Q: What does r²SCAN+U give for AmCu3Ba2O6 (space group P4/mmm)?
A: The electrons per atom (filled shells, Ba 5p) is 5.9, the band centre from the valence band top (filled shells, Ba 5p) is -12.27 eV, the electrons per atom (filled shells, Cu 3d) is 9.4, the band centre from the valence band top (filled shells, Cu 3d) is -4.14 eV, the electrons per atom (filled shells, Am 6d) is 1.2 and the band centre from the valence band top (filled shells, Am 6d) is -4.56 eV.

Task: estimate the r²SCAN+rVV10 result for C13H8Co2MoO7 (space group P-1).
Answer: electrons per atom (filled shells, Co 3d) 7.7, band centre from the valence band top (filled shells, Co 3d) -2.02 eV, electrons per atom (filled shells, Mo 4d) 4.8, band centre from the valence band top (filled shells, Mo 4d) -1.72 eV, electrons per atom (filled shells, H 1s) 0.6 and band centre from the valence band top (filled shells, H 1s) -6.10 eV

Q: What does r2SCAN give for Ga4Cu3ScY2 (space group P-4m2)?
A: The electrons per atom (filled shells, Ga 4s) is 1.2, the band centre from the Fermi level (filled shells, Ga 4s) is -6.47 eV, the electrons per atom (filled shells, Ga 4p) is 2.6 and the band centre from the Fermi level (filled shells, Ga 4p) is -2.49 eV.

Q: What does r2SCAN give for SrTa2F11 (space group Ibam)?
A: The electrons per atom (filled shells, Ta 5d) is 2.2, the band centre from the Fermi level (filled shells, Ta 5d) is -8.12 eV, the electrons per atom (filled shells, F 2p) is 5.6 and the band centre from the Fermi level (filled shells, F 2p) is -7.63 eV.

Q: What does r²SCAN+rVV10 give for C5H11KO8S (space group P21)?
A: The electrons per atom (filled shells, O 2p) is 4.8, the band centre from the valence band top (filled shells, O 2p) is -3.29 eV, the electrons per atom (filled shells, S 3p) is 1.5 and the band centre from the valence band top (filled shells, S 3p) is -6.42 eV.

Task: estimate the r²SCAN+rVV10 result for YbBr2 (space group Pbcn).
Answer: electrons per atom (filled shells, Yb 5d) 1.0, band centre from the valence band top (filled shells, Yb 5d) -5.69 eV, electrons per atom (filled shells, Yb 4f) 14, band centre from the valence band top (filled shells, Yb 4f) -0.11 eV, electrons per atom (filled shells, Br 4p) 5.3 and band centre from the valence band top (filled shells, Br 4p) -5.40 eV

Task: estimate the r2SCAN result for IrCa4 (space group I41/amd).
Answer: electrons per atom (filled shells, Ir 5d) 8.9 and band centre from the Fermi level (filled shells, Ir 5d) -2.07 eV

Task: estimate the r²SCAN+rVV10 result for TcCs2Cl5F (space group I4mm).
Answer: electrons per atom (filled shells, Cs 5p) 6.0, band centre from the valence band top (filled shells, Cs 5p) -6.35 eV, electrons per atom (filled shells, Tc 4d) 5.0, band centre from the valence band top (filled shells, Tc 4d) -2.78 eV, electrons per atom (filled shells, Cl 3p) 5.5 and band centre from the valence band top (filled shells, Cl 3p) -2.01 eV

Task: estimate the r2SCAN result for KInS2 (space group R-3m).
Answer: electrons per atom (filled shells, K 3p) 6.0, band centre from the valence band top (filled shells, K 3p) -13.02 eV, electrons per atom (filled shells, In 5s) 0.9, band centre from the valence band top (filled shells, In 5s) -5.19 eV, electrons per atom (filled shells, In 5p) 1.5 and electrons per atom (filled shells, S 3p) 4.9

Task: estimate the r2SCAN result for PtPdF5 (space group C2/c).
Answer: electrons per atom (filled shells, Pd 4d) 8.1, band centre from the Fermi level (filled shells, Pd 4d) -2.74 eV, electrons per atom (filled shells, Pt 5d) 7.9, band centre from the Fermi level (filled shells, Pt 5d) -3.29 eV, electrons per atom (filled shells, F 2p) 5.5 and band centre from the Fermi level (filled shells, F 2p) -4.70 eV

Q: What does r2SCAN give for CsMoO3(IO3) (space group Pna21)?
A: The electrons per atom (filled shells, O 2p) is 4.8 and the band centre from the valence band top (filled shells, O 2p) is -2.16 eV.

Q: What does r2SCAN give for AgK3Rb4F8 (space group R-3m)?
A: The electrons per atom (filled shells, F 2p) is 5.8 and the band centre from the valence band top (filled shells, F 2p) is -2.07 eV.

Task: estimate the r²SCAN+U result for Sr2Co2O5 (space group Cm).
Answer: electrons per atom (filled shells, Co 3d) 6.9, band centre from the valence band top (filled shells, Co 3d) -4.28 eV, electrons per atom (filled shells, O 2p) 5.2 and band centre from the valence band top (filled shells, O 2p) -2.36 eV

Q: What does r²SCAN+rVV10 give for C16H12F4N2O3S (space group P-1)?
A: The electrons per atom (filled shells, N 2p) is 3.9, the band centre from the valence band top (filled shells, N 2p) is -5.12 eV, the electrons per atom (filled shells, S 3p) is 3.7, the band centre from the valence band top (filled shells, S 3p) is -3.21 eV, the electrons per atom (filled shells, F 2p) is 5.2 and the band centre from the valence band top (filled shells, F 2p) is -6.13 eV.

Q: What does r2SCAN give for AlIrPa (space group P-62m)?
A: The electrons per atom (filled shells, Al 3p) is 2.0 and the band centre from the Fermi level (filled shells, Al 3p) is -3.15 eV.

Task: estimate the r²SCAN+U result for RbVS2O8 (space group P-3).
Answer: electrons per atom (filled shells, O 2p) 4.9 and band centre from the valence band top (filled shells, O 2p) -4.22 eV

Q: What does r²SCAN+U give for FeTe6O13 (space group P-1)?
A: The electrons per atom (filled shells, O 2p) is 4.9 and the band centre from the valence band top (filled shells, O 2p) is -4.19 eV.

Q: What does r2SCAN give for Re2SbO6 (space group C2/c)?
A: The electrons per atom (filled shells, Re 5d) is 4.5, the band centre from the Fermi level (filled shells, Re 5d) is -5.08 eV, the electrons per atom (filled shells, Sb 5s) is 1.6, the band centre from the Fermi level (filled shells, Sb 5s) is -7.79 eV, the electrons per atom (filled shells, Sb 5p) is 1.4 and the band centre from the Fermi level (filled shells, Sb 5p) is -5.47 eV.

Task: estimate the r2SCAN result for CuTiZr (space group P4/mmm).
Answer: electrons per atom (filled shells, Zr 4d) 3.3, band centre from the Fermi level (filled shells, Zr 4d) -1.72 eV, electrons per atom (filled shells, Ti 3d) 2.9, band centre from the Fermi level (filled shells, Ti 3d) -1.41 eV, electrons per atom (filled shells, Cu 3d) 9.7 and band centre from the Fermi level (filled shells, Cu 3d) -3.50 eV

Q: What does r2SCAN give for AgCaGe2 (space group Pnma)?
A: The electrons per atom (filled shells, Ag 4d) is 9.8, the band centre from the Fermi level (filled shells, Ag 4d) is -5.24 eV, the electrons per atom (filled shells, Ge 4s) is 1.5, the band centre from the Fermi level (filled shells, Ge 4s) is -8.72 eV, the electrons per atom (filled shells, Ge 4p) is 3.3 and the band centre from the Fermi level (filled shells, Ge 4p) is -3.04 eV.

Q: What does r2SCAN give for Pu2ThCa3N6 (space group C2/m)?
A: The electrons per atom (filled shells, Th 6d) is 1.8, the band centre from the valence band top (filled shells, Th 6d) is -2.84 eV, the electrons per atom (filled shells, Th 5f) is 0.6, the band centre from the valence band top (filled shells, Th 5f) is -2.04 eV, the electrons per atom (filled shells, Pu 6d) is 1.7 and the band centre from the valence band top (filled shells, Pu 6d) is -2.96 eV.

Task: estimate the r²SCAN+rVV10 result for C8H12Ag2FeN4O2S2 (space group P21/c).
Answer: electrons per atom (filled shells, O 2p) 4.8, band centre from the valence band top (filled shells, O 2p) -4.69 eV, electrons per atom (filled shells, N 2p) 3.7, band centre from the valence band top (filled shells, N 2p) -5.14 eV, electrons per atom (filled shells, H 1s) 0.6 and band centre from the valence band top (filled shells, H 1s) -6.59 eV

Q: What does r²SCAN+U give for CoSrBaO4 (space group P21/m)?
A: The electrons per atom (filled shells, Ba 5p) is 5.9, the band centre from the valence band top (filled shells, Ba 5p) is -10.83 eV, the electrons per atom (filled shells, Co 3d) is 6.7, the band centre from the valence band top (filled shells, Co 3d) is -4.90 eV, the electrons per atom (filled shells, O 2p) is 5.2 and the band centre from the valence band top (filled shells, O 2p) is -1.85 eV.

Task: estimate the r²SCAN+rVV10 result for C16H14Ag4I5N (space group Pc).
Answer: electrons per atom (filled shells, H 1s) 0.7, band centre from the valence band top (filled shells, H 1s) -6.48 eV, electrons per atom (filled shells, I 5p) 5.5 and band centre from the valence band top (filled shells, I 5p) -1.91 eV